Calculated properties

With r2SCAN + T-matrix and Boltzmann transport, we obtain for nickel incorporated on the silicon sublattice in 4H-carborundum (space group P63mc) (4H polytype, hexagonal (h) Si site, charge -1, 3 unpaired electrons, no free-carrier scattering, averaged over directions) (remark: this method missed its lab check on dopants that give free carriers; the defect's scattering is probably a little low; leaves out scattering by the defect's spin or reorientation) a defect density threshold for 10% suppression of κph at T = 300 K of 5e+18 cm^-3 and a defect density threshold for 50% suppression of κph at T = 300 K of 1.1e+20 cm^-3.